Within CCSD(T)//ωB97X-D3(BJ), the gas-phase ligand exchange ZrHF3 + SiH4 → ZrH2F2 + SiH3F (remark: not checked against measurements; the saddle lies below the separated products; its basis overbinds saddles with such heavy atoms, so the barrier is probably too low) is found to have an activation enthalpy at 298 K (from separated reactants, singlet path) of 94.5 kJ/mol.
Within PBE0-D3(BJ)//ωB97X-D3(BJ), the gas-phase reaction Hf(MeCp)2(CH3)2 + cyclo[NHSiH2NHSiH2] → Hf(NHSiH2NHSiH2(cyclo[C(CH3)CHCHCHCH]))(MeCp)(CH3)2 (second reactant: a molecular model of a silazane ring of two Si; surface modeled: silicon nitride) (remark: not checked against measurements; a structure keeps a stray imaginary mode; a lower saddle may exist) is found to have an activation enthalpy at 298 K (from separated reactants, singlet path) of 116.8 kJ/mol.
the gas-phase protolysis Pt(CH3)3Cp + HBr → Pt(CH3)3Br + CpH was studied in r2SCAN-D4//ωB97X-D3(BJ) (remark: the same calculation in ωB97M-V missed its lab check on activation energies), where its activation enthalpy at 298 K (from separated reactants, singlet path) equals 50.0 kJ/mol.
the gas-phase ligand-exchange reaction In(C2H5)F2 + Zn(C2H5)2 → In(C2H5)2F + Zn(C2H5)F was studied in PW6B95-D3(BJ)//ωB97X-D3(BJ) (remark: not checked against measurements; the saddle lies below the separated products), where its activation enthalpy at 298 K (from separated reactants, singlet path) equals -52.4 kJ/mol.
Within PW6B95-D3(BJ)//ωB97X-D3(BJ), the gas-phase oxidative addition Rh(EtCp) + H2O → RhH(EtCp)(OH) (remark: the same calculation in ωB97M-V missed its lab check on activation energies) is found to have an activation enthalpy at 298 K (from separated reactants, triplet path) of 45.2 kJ/mol.
Within PBE0-D3(BJ)//ωB97X-D3(BJ), the protolytic elimination of HF from WF6 + CH3CH2OH to form W(CH3CH2O)F5 in the gas phase (remark: the same calculation in ωB97M-V missed its lab check on activation energies) is found to have an activation enthalpy at 298 K (from separated reactants, singlet path) of 49.1 kJ/mol.
MoO2Br2 + H2S → MoO(OH)(SH)Br2 (addition, gas phase) was studied in CCSD(T)//ωB97X-D3(BJ) (remark: not checked against measurements; its basis overbinds saddles with such heavy atoms, so the barrier is probably too low), where its activation enthalpy at 298 K (from separated reactants, singlet path) equals 93.3 kJ/mol.
the gas-phase abstraction reaction Ru(C4H6)(PhEt) + NH2 → Ru(cyclo[C(CH2CH2)CHCHCHCHCH])(CH2CHCHCH2) + NH3 (PhEt: ethylbenzene) was studied in r2SCAN-D4//ωB97X-D3(BJ) (remark: the same calculation in ωB97M-V missed its lab check on activation energies), where its activation enthalpy at 298 K (from separated reactants, doublet path) equals 10.8 kJ/mol.
Within PBE0-D3(BJ)//ωB97X-D3(BJ), the gas-phase ligand-exchange reaction NiHCl + SiH4 → NiH2 + SiH3Cl (remark: not checked against measurements; the saddle lies below the separated products) is found to have an activation enthalpy at 298 K (from separated reactants, triplet path) of 35.3 kJ/mol.
the protolytic elimination of HCl from BCl3 + PH3 to form BCl2PH2 in the gas phase was studied in CCSD(T)//ωB97X-D3(BJ) (remark: the same calculation in ωB97M-V missed its lab check on activation energies), where its activation enthalpy at 298 K (from separated reactants, singlet path) equals 138.7 kJ/mol.
the gas-phase protolysis NiCp(NO) + N2H4 → Ni(NH2NH)(NO) + CpH was studied in r2SCAN-D4//ωB97X-D3(BJ) (remark: the same calculation in ωB97M-V missed its lab check on activation energies; the saddle lies below the separated products; spin-contaminated), where its activation enthalpy at 298 K (from separated reactants, singlet path) equals 115.4 kJ/mol.
Within ωB97M-V//ωB97X-D3(BJ), the protolytic elimination of HCl from WOCl3F + HF to form WOCl2F2 in the gas phase (remark: this method missed its lab check on activation energies) is found to have an activation enthalpy at 298 K (from separated reactants, singlet path) of 16.4 kJ/mol.